Computed values

rev-vdW-DF2 run on BiPh3 adsorbed on bare Cu(111), not dissociated, surface concentration 0.67E14 cm-2 (remark: at best metastable, as a reacted form is lower in r2SCAN+rVV10) finished: shortest bond from adsorbate Bi to surface Cu = 2.67 angstrom